Calculated properties

Within GW (G₀W₀@PBE), a (001) film of Tl2ZrBr6 (about 12 Å thick (on the ordered crystal's own axes), with Cl for the outermost Br) is found to have a calculated band gap of 4.72 eV.
Within GGA-PBEsol, CsAlBiH (P3m1) is found to have an average volume per atom of 29.4 Å³/atom.